* Ti$_{2}$WAl (P4/mmm): r²SCAN real part of the relative permittivity at 633 nm 8.2, imaginary permittivity ε″ at 633 nm 25
* HfIr$_{2}$ (C2/m): r²SCAN real part of the relative permittivity at 633 nm 7.2, imaginary permittivity ε″ at 633 nm 23